First-principles data

formula & space group & system & method & remark & As 3d core-level shift (CLS) referenced to the ideal bulk crystal [eV] & initial-state contribution to the As 3d core-level shift relative to the perfect crystal [eV] & final-state term of the As 3d CLS (referenced to the defect-free bulk) [eV] \\
\hline
zinc-blende gallium arsenide & F-43m & complex of a gallium-on-arsenic antisite defect and the hydrogen interstitial (Ga_As–H_i), charge -1, atom: As with 4 Ga at 2.42 to 2.45 Å, 3.9 Å from the defect & r2SCAN ΔSCF & such values missed their lab check; one k-point can split like atoms by about 0.3 eV & -0.37 & -0.36 & -0.01 \\